First-principles data

When a Zn atom (bonded to 4 O; 3.23 Å from the defect) at interstitial H (charge +1; as a hydroxyl; nearest metals Zn at 2.3 Å, Ga at 2.4 Å, Zn at 2.8 Å, In at 3.0 Å and Ga at 3.1 Å) in amorphous-phase InGaZnO4 is calculated with DFT (r2SCAN) (remark: not checked against measurements; a learned potential made the glass; the structure isn't a minimum in HSE06; includes a lasting rearrangement of the glass; without the cell's charged background, about 0.2 eV higher per unit of positive charge; with the core hole its sign may differ), the initial-state Zn 1s binding-energy shift (relative to its element's mean in the defect-free film) is 0.16 eV and the initial-state Zn 1s binding-energy shift (relative to the same atom without the defect) is 0.14 eV.

We ran DFT (r2SCAN) on a Zn atom (bonded to 4 O; 3.47 Å from the defect) at interstitial H (charge +1; as a hydroxyl; nearest metals Zn at 2.4 Å, Zn at 2.4 Å, Zn at 2.4 Å, Zn at 2.5 Å and Zn at 2.5 Å) in In-Zn-O in the amorphous phase (In:Zn at. ratio 1:5) (remark: not checked against measurements; a learned potential made the glass; without the cell's charged background, about 0.2 eV higher per unit of positive charge; with the core hole its sign may differ) and found that its initial-state Zn 1s binding-energy shift (relative to its element's mean in the defect-free film) is -0.17 eV and its initial-state Zn 1s binding-energy shift (relative to the same atom without the defect) is 0.10 eV.

We ran DFT (r2SCAN) on a Zn atom (bonded to 4 O; 2.14 Å from the defect) at interstitial H (charge +1; as a hydroxyl; nearest metals Zn at 2.1 Å, Zn at 2.4 Å, In at 2.6 Å, In at 2.7 Å and Zn at 2.7 Å) in In-Zn-O in the amorphous phase (In:Zn at. ratio 1:3) (remark: not checked against measurements; a learned potential made the glass; includes a lasting rearrangement of the glass; without the cell's charged background, about 0.2 eV higher per unit of positive charge; with the core hole its sign may differ) and found that its initial-state Zn 1s binding-energy shift (relative to its element's mean in the defect-free film) is 0.42 eV and its initial-state Zn 1s binding-energy shift (relative to the same atom without the defect) is 0.63 eV.

We ran DFT (r2SCAN) on a Zn atom (bonded to 4 O; 2.92 Å from the defect) at interstitial H (charge +1; as a hydroxyl; nearest metals Zn at 2.5 Å, Zn at 2.7 Å, In at 2.7 Å, Zn at 2.7 Å and Ga at 2.8 Å) in amorphous In-Ga-Zn-O (In:Ga:Zn = 1:3:6) (remark: not checked against measurements; a learned potential made the glass; includes a lasting rearrangement of the glass; without the cell's charged background, about 0.2 eV higher per unit of positive charge; with the core hole its sign may differ) and found that its initial-state Zn 1s binding-energy shift (relative to its element's mean in the defect-free film) is -0.01 eV and its initial-state Zn 1s binding-energy shift (relative to the same atom without the defect) is 0.18 eV.

When a Zn atom (bonded to 4 O; 3.46 Å from the defect) at an O vacancy (charge +2; the missing O was bonded to 2 In and 1 Zn; nearest metals In at 2.0 Å, In at 2.1 Å, Zn at 2.8 Å, Zn at 3.3 Å and Zn at 3.5 Å) in In-Zn-O in the amorphous phase (In:Zn at. ratio 1:1) is calculated with DFT (r2SCAN) (remark: not checked against measurements; a learned potential made the glass; without the cell's charged background, about 0.2 eV higher per unit of positive charge; with the core hole its sign may differ), the initial-state Zn 1s binding-energy shift (relative to its element's mean in the defect-free film) is -0.18 eV and the initial-state Zn 1s binding-energy shift (relative to the same atom without the defect) is 0.00 eV.

We ran DFT (r2SCAN) on a Zn atom (bonded to 5 O; to 4 O without the defect; 2.74 Å from the defect) at interstitial H (charge -1; as a hydroxyl; nearest metals Zn at 2.3 Å, Ga at 2.5 Å, In at 2.5 Å, Zn at 2.7 Å and Ga at 2.8 Å) in amorphous In-Ga-Zn-O (In:Ga:Zn = 4:1:1) (remark: not checked against measurements; a learned potential made the glass; it may ionize in a larger cell; metals trap two of the electrons, and in HSE06 such forms are almost never as stable as charge +1; without the cell's charged background, about 0.2 eV higher per unit of positive charge; with the core hole its sign may differ) and found that its initial-state Zn 1s binding-energy shift (relative to its element's mean in the defect-free film) is -0.06 eV and its initial-state Zn 1s binding-energy shift (relative to the same atom without the defect) is -0.23 eV.

When a Zn atom (bonded to 4 O; 3.54 Å from the defect) at interstitial H (charge +1; as a hydroxyl; nearest metals Zn at 2.3 Å, Ga at 2.4 Å, Ga at 2.8 Å, Zn at 3.0 Å and Zn at 3.1 Å) in amorphous Ga-Zn oxide (Ga:Zn = 1:2) is calculated with DFT (r2SCAN) (remark: not checked against measurements; a learned potential made the glass; includes a lasting rearrangement of the glass; without the cell's charged background, about 0.2 eV higher per unit of positive charge; with the core hole its sign may differ), the initial-state Zn 1s binding-energy shift (relative to its element's mean in the defect-free film) is -0.34 eV and the initial-state Zn 1s binding-energy shift (relative to the same atom without the defect) is -0.02 eV.

When a Zn atom (bonded to 5 O; 3.94 Å from the defect) at interstitial H (charge -1; as a hydroxyl; nearest metals Zn at 2.2 Å, Zn at 2.4 Å, Zn at 2.4 Å, Ga at 2.6 Å and In at 2.9 Å) in amorphous In-Ga-Zn oxide (In:Ga:Zn = 1:1:4) is calculated with DFT (r2SCAN) (remark: not checked against measurements; a learned potential made the glass; it may ionize in a larger cell; metals trap two of the electrons, and in HSE06 such forms are almost never as stable as charge +1; without the cell's charged background, about 0.2 eV higher per unit of positive charge; with the core hole its sign may differ), the initial-state Zn 1s binding-energy shift (relative to its element's mean in the defect-free film) is -0.43 eV and the initial-state Zn 1s binding-energy shift (relative to the same atom without the defect) is -0.11 eV.